Calculations on the MnCo5 (110) surface [P4/mmm, #123] (5.2 Å thick layer) with HSE03 (remark: doubtful: it includes the strain energy of another functional's geometry) yield a surface energy σ of 1.1 J/m².
With r²SCAN, we obtain for neutral interstitial antimony in ordered In0.75Al0.25P0.5Sb0.5 [Fmm2, #42] (32-atom simulation cell) a largest displacement magnitude among host-lattice atoms of 1.036 Å.
Calculations on the Hf4NbN4 (001) surface [I4/m, #87] (9.1 Å thick layer) with HSEsol yield a workfunction of 2.9 eV.
Calculations on Mn substituting for Ti in TiSi2 [P3212] (1 in 9) with r²SCAN yield a ΔE_sub of 1.3 eV.
Calculations on a rhenium dopant on a titanium site in ramsdellite TiO2 (1-in-8 replacement) with DFT-LDA yield a net spin magnetic moment per cell of 3.001 Bohr magnetons and a maximum local spin moment of 1.972 Bohr magnetons.
With r2SCAN+rVV10, we obtain for a neutral sulfur-site vacancy (site 3 of 4) in ZrTaMo2S8 [P-6m2, #187] (36-atom simulation cell) (remark: doubtful: the cells may differ in a second way, such as a distortion that only some of them made, so their differences needn't come from the stated change) a largest displacement magnitude among host-lattice atoms of 0.209 Å.
Calculations on the L12 NbRh3 (111) surface (6.7 Å thick layer) with GGA-PBEsol yield a workfunction of 5.1 eV.
With rev-vdW-DF2, we obtain for V3TeSe5 [Cm, #8] a mean atomic volume of 20 Å3/atom.
Calculations on MgTi4InN2 [P-6m2, #187] with SevenNet-0 (machine-learned potential) yield an elastic tensor component C44 of 39.21 GPa, a Voigt-Reuss-Hill Poisson ratio ν_VRH of 0.307, an aggregate compressional wave velocity VP of 5.696 km/s, a S-wave velocity of the polycrystalline material of 3.004 km/s and an elastic Debye temperature θD of 407.9 K.
Calculations on the (110) surface of WMo2Cr [F-43m] (4.3 Å film) with GGA-PBEsol (remark: doubtful) yield a surface energy σ of 3.1 J/m².
With GGA-PBEsol, we obtain for the Hf4IrAs (101) surface [P4/mcc, #124] (4.2 Å thick layer) a surface energy σ of 1.9 J/m².
With PET-MAD-S 1.6 (machine-learned potential), we obtain for Fr2HCl [R-3m, #166] a formation energy per atom of -1.1 eV/atom.